Calculated properties

| formula | system | theory | remark | IR intensity per cell from the dynamic dipole normal to the surface [km/mol] |
|---|---|---|---|---|
| (101) facet of SiO2 (α-cristobalite) terminated by NH2 at an areal density of 4.9 nm⁻² | band of the antisymmetric Si-C stretch of CH3 bonded to Si (mixed with the symmetric Si-N stretch of NH bonded to two Si; the higher in wavenumber of 2 such; one mode per cell) at the reacting site after the step N-H* + SiMe3(NMe2) → N-SiMe3* + HNMe2, 1.6 nm² cell | PBEsol | not checked against measurements; one of several forms of this termination; the product may have lower forms | 0.1 |